Pb4SSe3 (space group #65) by DFT-r2SCAN (remark: doubtful) => electron effective mass m* 0.16 m₀
W4Se5Te3 (space group #8), under uniaxial strain of +3.6% in the [010] direction, other dimensions fixed by r²SCAN+D3(BJ) => electron effective mass m* 0.47 m₀
Sc2Hg3Sb4 (space group #215), +1.2% strain applied along the [110] axis by vdW-DF2 => electron effective mass m* 0.40 m₀
Al8P7As (space group #42) by MGGAC => electron effective mass m* 0.33 m₀
RbKSrCr2O8 (space group #160) by DFT-PBEsol => electron effective mass m* 2.70 m₀
AlGaNb2O8 (space group #8) by DFT-PBEsol (remark: doubtful) => electron effective mass m* 1.41 m₀
Ba2MnS3 (space group Pnma), on the lattice of Ba2ZnS3 by DFT-PBEsol => electron effective mass m* 1.27 m₀
parawollastonite-type CdSiO3 by DFT-PBEsol => electron effective mass m* 0.37 m₀
Li2TlAsS4 (space group #121) by SCAN => electron effective mass m* 0.89 m₀
Al2SeSCl2 (space group #6), under uniaxial strain of +2.4% in the [010] direction, other dimensions fixed by DFT (LDA) => electron effective mass m* 0.37 m₀
BiF3 (space group #194) by DFT-r2SCAN => electron effective mass m* 1.84 m₀
Sr2Pb2Mg2P2BiSb (space group #8) by DFT-PBEsol (remark: doubtful) => electron effective mass m* 0.39 m₀